First-principles data

CuMn3Cr2(PO4)6 [P1] was studied in r2SCAN+U, where its log-log slope of magnetic moment versus volume equals 0.36 and its bulk modulus −V(∂P/∂V) equals 145 GPa.

BaMoF6 [R-3, #148] was studied in r2SCAN+U shifted to the HSE06 gap, where its ordinary index no at 589 nm (E ⊥ c) equals 1.55 and its refractive index along the c axis at 589 nm equals 1.58.

Within r2SCAN, BaSr3Zn4 [P4/mmm, #123] is found to have a nearest-neighbour bond length d(Sr–Zn) of 3.37 Å and a nearest-neighbour bond length d(Ba–Zn) of 3.45 Å.

In5GaSn4 [P4/mmm, #123] was studied in r2SCAN, where its reflectivity at 450 nm equals 88 %, its reflectivity at 550 nm equals 82 %, its reflectivity at 633 nm equals 88 % and its reflectivity at 650 nm equals 89 %.